MS-PBEl run on TaRh2Al5 [No. 139] finished: energy of formation = -0.70 eV per atom
LDA run on Ni5Al4Ge [P4/mmm] finished: energy of formation = -0.60 eV per atom
OFR2 run on VCu3 [No. 194] (remark: not the ground state) finished: net moment = 0.53 μB per atom
GGA-PBEsol run on RuGe [No. 12] finished: density of states within about 0.2 eV of the Fermi level = 0.710 states/eV per atom
vdW-DF-C09 run on SnSb2Te4 [No. 166], +0.75% strain applied along the [1-100] axis finished: calculated band gap = 0.25 eV
r²SCAN run on SnGe2Pb2 [No. 44] finished: volume = 32.5 Å³ per atom
r²SCAN run on CsK2AsO4 [No. 121], +1% strain applied along the [110] axis finished: energy relative to the unstrained cell = 0.074 meV/atom, uniaxial stress, positive in tension = 0.153 GPa
GGA-PBEsol run on ScGe3 [No. 194] finished: calculated band gap = 0.00 eV
BLYP+D3(BJ) run on C6H2Br2N2O [No. 19], under an applied pressure of 2 GPa finished: calculated smallest direct gap = 1.782 eV
r²SCAN run on Sr2WInO6 [No. 225] finished: volume = 13.5 Å³ per atom
HSE12s run on Nb3Ru4In [No. 166], -0.75% biaxial strain parallel to (0001) finished: calculated band gap = 0.00 eV
HSE run on Pd6AlSn [No. 38] (remark: doubtful: it includes the strain energy of another functional's geometry) finished: energy of formation = -0.71 eV per atom
HSE run on Sr3MnO [No. 221] (remark: doubtful: it includes the strain energy of another functional's geometry) finished: energy of formation = -0.96 eV per atom
SevenNet-0 (machine-learned potential) run on MgGa2SiN4 [No. 121] finished: volume = 11.2 Å³ per atom
LDA run on CrCo6Sn [No. 123] (remark: doubtful: it includes the strain energy of another functional's geometry) finished: energy of formation = 0.01 eV per atom
LDA run on NaIn3As2Se2 [No. 115] (remark: doubtful: the gap is so narrow that the bands may be inverted) finished: hole mass (harmonic mean over directions) = 0.109 m_e
r²SCAN+rVV10 run on FeI3 [No. 162] finished: elastic constant C44 = 3.81 GPa, largest spin moment on one atom = 3.852 μB, Poisson's ratio (Hill average) = 0.251
r²SCAN+SOC run on FeNi6Cu [No. 123] finished: net moment = 0.84 μB per atom
optB88-vdW run on V2AlO6 [C2/m], on the lattice of V2InO6 finished: density of states within about 0.2 eV of the Fermi level = 0.341 states/eV per atom, spin polarisation near the Fermi level = 98.87 %, largest spin moment on one atom = 0.508 μB
r²SCAN run on FeRu6Sb [P4/mmm], on the lattice of FeNi6Sb finished: density of states within about 0.2 eV of the Fermi level = 0.746 states/eV per atom
GGA-PBEsol run on In4GaAlAs6 [Cm] finished: volume = 26.3 Å³ per atom
r²SCAN run on ZnS [P63mc], +1.5% uniaxial strain along [1-100] finished: mean electron mass = 0.19 electron masses [expt.: unstrained ZnS (phase not stated): electron mass = 0.28 m_e (at Γ)]
r²SCAN run on CdZn2O3 [I-4m2], on the lattice of MgZn2O3 finished: mean distance to the nearest neighbour = 1.944 Å, mean distance from the Cd site to its 4 nearest neighbours = 2.118 Å
r²SCAN run on La9Ru2Sn3 [No. 164] finished: energy of formation = -0.56 eV per atom